Within r2SCAN, a (0001) slab of ReFe3 (t_film ≈ 10 Å, surface ∥ parent {0001}_hex) (remark: doubtful) is found to have a DOS within ~0.2 eV of EF of 1.165 states/eV per atom.
A neutral In-on-Sr antisite (6-fold site) in Sr11In3Al4 [Fm-3m] (36-atom cell) was studied in PBEsol, where its mean radial shift ⟨Δr⟩ of the defect's first neighbours (negative if inward) equals -0.078 Å and its maximum host-atom displacement Δr_max equals 0.486 Å.
Within LDA, Ta3Nb2 [C2/m, monoclinic] is found to have a formation enthalpy of 0.00 eV atom⁻¹.
K2Y2S3O [Pm, monoclinic] was studied in PBEsol, where its compression modulus equals 43 GPa.
Within PBE, NbVN2 [P3m1, trigonal] is found to have a DOS within ~0.2 eV of EF of 0.524 states/eV per atom and an average vF of 2.748 10⁵ m/s.
Within PBE, the (0001) surface plane of TiC [P63/mmc, hexagonal] (d_slab = 12.9 Å) is found to have an avg. NN distance rNN of 2.081 Å, a distance between the top and bottom atomic planes of the slab of 10.65 Å and a separation of the closest pair of atoms of 2.070 Å.
LiAg3 [Fmmm, orthorhombic] was studied in LDA, where its DOS within ~0.4 eV of EF equals 0.280 states/eV per atom.
The (1 0 0) surface plane of MnVO4 [Cmmm, orthorhombic] (d_slab = 6.4 Å) was studied in PBE, where its net magnetization equals 0.67 μ_B/atom.
Within PBEsol, Si3Sn2Ge [Cm, monoclinic] is found to have a volume of 24.9 A^3/atom.
An indium atom occupying a titanium lattice site (In_Ti) in ScTi3N4 [Pm-3m, cubic] (1-in-12 replacement) was studied in MACE-MPA-0 (machine-learned potential), where its substitutional energy equals 5.01 eV.
Within rev-vdW-DF2, an atomically thin sheet of BN [Fmm2, orthorhombic] (4-layer slab) is found to have an avg. NN distance rNN of 1.449 Å, a thickness between the outermost atoms of 9.913 Å and a mean interlayer distance of 3.304 Å.
Within vdW-DF-C09, Ti2CGe MAX phase is found to have a DOS within ~0.4 eV of EF of 0.423 states/eV per atom.
A sheet of MoReS4 [C2/m] (1 layer) was studied in PBE+D3(BJ), where its cleavage energy equals 0.59 J/m².
The (0 1 0) surface plane of In2AlGaP4 [Cm, monoclinic] (d_slab = 4.0 Å) was studied in r2SCAN, where its E_vac − E_CBM equals 3.58 eV.
SnSSe [P3m1, trigonal] was studied in PBE+D3(BJ), where its lattice parameter a equals 3.754 Å and its unit-cell parameter c equals 17.87 Å.
Within PBEsol, TiBiSc2O6 [R3] is found to have a largest single-site spin moment (m_max) of 0.295 μ_B.
Within r2SCAN, a neutral oxygen-site vacancy (V_O) in cubic KTaO3 (relative to the pure elements, supercell of 35 atoms) is found to have a formation enthalpy of 6.45 eV.
Within rev-vdW-DF2, Bi substituting for Se (site 3 of 4) in Hf2ZrTiSe8 [P-3m1] (3.12% Bi) is found to have a DOS within ~0.4 eV of EF of 0.282 states/eV per atom.
The (0 0 1) surface plane of B20 CoGe [P213, cubic] (d_slab = 7.0 Å) was studied in PET-OMat-S (machine-learned potential), where its γ_surf equals 1.26 J/m².
A sulfur atom occupying a nitrogen lattice site (S_N) (next to 1 Ge and 2 Si) in GeSi5N8 [I-4, tetragonal] (1-in-16 replacement) was studied in PW91 (remark: doubtful: it includes the strain energy of another functional's geometry), where its substitutional energy equals 4.46 eV.
Within LDA, an atomically thin sheet of BP [P63/mmc, hexagonal] (3-layer slab) is found to have an E_vac − E_VBM of 5.32 eV.
Within HSE03, the (0 1 0) surface plane of Sc2TiSiO7 [Cm, monoclinic] (d_slab = 13.0 Å) is found to have a theoretical minimum direct energy gap of 5.378 eV.
Within LDA, the (11-20) surface of CdSnAs2 [R-3m] (6.0 Å film) (remark: doubtful: it includes the strain energy of another functional's geometry) is found to have a γ_surf of 0.77 J/m².
Within MACE-MPA-0 (machine-learned potential), a neutral Ge-on-Si antisite (site 2 of 9) in GeSi9 [Cm] (30-atom cell, Ge-rich) is found to have a formation enthalpy of 0.05 eV.
An arsenic atom occupying an oxygen lattice site (As_O) in SiGeN2O [P21, monoclinic] (As doping level: 16.7%) was studied in SCAN, where its net magnetic moment of the simulation cell (spin only) equals 1 μ_B and its largest single-site spin moment (m_max) equals 0.390 μ_B.
HfPtS2Te2 [Pm, monoclinic] was studied in r2SCAN+rVV10 (remark: doubtful: it includes the strain energy of another functional's geometry), where its formation enthalpy equals -0.86 eV atom⁻¹.
Within PBE, LiSbSe2 [Cm, monoclinic] (remark: doubtful: it includes the strain energy of another functional's geometry) is found to have a formation enthalpy of -0.58 eV atom⁻¹.
Within PBE, the (010) surface of CaF2 [Pmc21] (12.5 Å film) is found to have an E_vac − E_VBM of 7.93 eV. Experimentally, CaF2 (Fm-3m) has an ionisation energy of 11.96 eV (printed as work function, Fermi energy plus half the gap).
A neutral aluminum-site vacancy (V_Al) in ScAlN2 [C2/m, monoclinic] (+1% biaxial strain in the (11-20) plane (cubic {110}), 36-atom supercell, referenced to the pure elements) was studied in PBE, where its formation enthalpy equals 7.51 eV.
The (1 1 0) surface plane of Mg2SSe [P4/mmm, tetragonal] (d_slab = 13.3 Å) was studied in HSE06@PBE, where its theoretical electronic band gap equals 3.24 eV.
The (11-20) surface plane of PbMgSe2 [R-3m, rhombohedral] (d_slab = 6.1 Å) was studied in WC, where its theoretical electronic band gap equals 0.18 eV.
The (1 1 0) surface plane of Y2Sc2InN5 [I4/mmm, tetragonal] (d_slab = 9.5 Å) was studied in PBE, where its γ_surf equals 0.85 J/m².